Simulation summary

1. InAl$_3$P$_4$ (space group Amm2): PET-MAD-S 1.6+D3(BJ) (machine-learned potential) atomic volume 21.4 Å^3/atom
2. PbAl$_2$O$_4$ (space group P6$_3$22): DFT (PBEsol) E$_{form}$ -2.42 eV atom⁻¹
3. Ga$_3$AlPN$_3$ (space group Pm): HISS theoretical bandgap 1.38 eV
4. Zr2VCrGe2 (space group Immm): r2SCAN meta-GGA (remark: doubtful) near-E$_F$ spin polarization 13.98 %, largest local magnetic moment (spin contribution) 2.810 μB